Within rev-vdW-DF2, a neutral selenium self-interstitial (Se_i) in 2H-WSe2 [P63/mmc, No. 194] (24-atom simulation cell, +0.5% equibiaxial strain parallel to (0001)) is found to have a largest shift of a host atom of 0.334 Å.
A neutral oxygen self-interstitial (O_i) in Ti3ZrO8 [Cm, No. 8] (48-site supercell) was studied in DFT-PBE, where its largest shift of a host atom equals 0.718 Å.
Neutral lithium in an interstitial position (Li_i) in TiZrHfGeO8 [I-4, No. 82] (24-site supercell) was studied in DFT-PBEsol, where its largest shift of a host atom equals 0.198 Å.
A neutral O interstitial in YLuCl6 [P-6] (24-atom cell) was studied in DFT (r2SCAN), where its largest shift of a host atom equals 0.967 Å.
Within DFT-PBEsol, neutral carbon in an interstitial position (C_i) in VTaN2 [P-6m2, No. 187] (36-site supercell) is found to have a largest shift of a host atom of 0.688 Å.
A neutral antimony self-interstitial (Sb_i) in BiSb3Se6 [Cm, No. 8] (30-site supercell) was studied in PBE+D3(BJ), where its largest shift of a host atom equals 0.974 Å.
Neutral argon in an interstitial position (Ar_i) in GeSi5N8 [Pm, No. 6] (28-site supercell) was studied in DFT (r2SCAN), where its largest shift of a host atom equals 0.244 Å.
Within DFT (r2SCAN), a neutral tin self-interstitial (Sn_i) in SnSi3Ge4 [I-42m, No. 121] (32-site supercell) is found to have a largest shift of a host atom of 2.457 Å.
A neutral gallium self-interstitial (Ga_i) in AlGaP2 [R3m, No. 160] (28-site supercell) was studied in DFT-PBE, where its largest shift of a host atom equals 0.288 Å.
Neutral lithium in an interstitial position (Li_i) in W2ZnCdO8 [P2, No. 3] (24-site supercell) was studied in DFT-PBE, where its largest shift of a host atom equals 0.132 Å.
Within DFT-PBE, a neutral O interstitial in NbC [P63/mmc] (36-atom cell) is found to have a largest shift of a host atom of 0.580 Å.
Within DFT-PBE, a neutral indium self-interstitial (In_i) in ZnGaInO4 [R3m, No. 160] (28-site supercell) is found to have a largest shift of a host atom of 1.435 Å.
Within DFT-PBEsol, a neutral H interstitial in Na5Cl4Br [R-3m] (30-atom cell) is found to have a largest shift of a host atom of 0.128 Å.
Within DFT-PBE, neutral carbon in an interstitial position (C_i) in PtIrSi2 [P21/m, No. 11] (32-site supercell) is found to have a largest shift of a host atom of 0.759 Å.
A neutral oxygen self-interstitial (O_i) in MoWO4 [P-6m2, No. 187] (24-site supercell) was studied in PBE+D3(BJ), where its largest shift of a host atom equals 0.671 Å.
Neutral carbon in an interstitial position (C_i) in MoTaN2 [P-3m1, No. 164] (32-site supercell) was studied in DFT-PBE, where its largest shift of a host atom equals 0.611 Å.